* W-substituted SnO2 (P42/mnm, 3.12% of the Sn sublattice, dopant concentration 8.6×10²⁰ cm⁻³), regularly spaced neutral dopants, constrained to the pristine r2SCAN cell, no SO coupling: TASK on r2SCAN geometries (remark: not checked against measurements; dopant states pin the Fermi level, so the carrier count is an estimate) mean energy of the minority-spin W d level in the conduction band (above the valence band edge) 4.64 eV, bottom of the minority-spin W d level in the conduction band (above the valence band edge) 4.30 eV, top of the minority-spin W d level in the conduction band (above the valence band edge) 4.93 eV, electron filling of the minority-spin tungsten d level within the conduction band 0.0 %, share on W of the minority-spin W d level in the conduction band 67 %